| compound | symmetry | theory | result |
|---|---|---|---|
| Al₃Ru₂ | #139 | r²SCAN | average DOS within approximately ±0.2 eV of the Fermi level 0.244 states/eV per atom; direction-averaged ω_p 4.411 eV; ω_p (basal plane) 4.963 eV; ω_p ∥ c 3.021 eV; directionally averaged resistivity–mean free path product 16.90 10⁻¹⁶ Ω m²; (ρλ)_ab 13.66 10⁻¹⁶ Ω m² |
| IrNbMo₂ | #131 | WC | average DOS within approximately ±0.2 eV of the Fermi level 1.226 states/eV per atom |
| RuMoTi | #129 | PBEsol | average DOS within approximately ±0.2 eV of the Fermi level 0.774 states/eV per atom; Hill shear modulus 102.9 GPa; Hill Young's modulus E_H 268.5 GPa; single-crystal elastic constant C11 395.6 GPa; single-crystal elastic constant C12 132.1 GPa; single-crystal elastic constant C13 158.9 GPa |
| AlLi₂Ca₃ | #123 | r²SCAN | average DOS within approximately ±0.2 eV of the Fermi level 0.678 states/eV per atom; direction-averaged ω_p 4.484 eV; ω_p (basal plane) 4.736 eV; ω_p ∥ c 3.934 eV; directionally averaged resistivity–mean free path product 15.36 10⁻¹⁶ Ω m²; (ρλ)_ab 13.62 10⁻¹⁶ Ω m² |